Computed values

| Formula | System | Functional | Remark | Al 2p3/2 CLS relative to the substrate component [eV] | Initial-state component of the Al 2p3/2 binding energy shift with respect to the substrate line [eV] | Final-state contribution to the Al 2p3/2 core-level shift relative to the substrate peak [eV] |
|---|---|---|---|---|---|---|
| hydroxylated α-Al2O3(0001), with 5.1 terminal OH and 5.1 bridging OH per nm² | surface Al atom (bonded to 4 O, and to N of the adsorbate; 1.6 Å below the adsorbate-free surface's top heavy atom) beside intact adsorbed pyridine, coverage 0.73 per nm² | r2SCAN ΔSCF on r2SCAN+rVV10 geometries | a bond of the surface opens | 0.36 | 0.15 | 0.21 |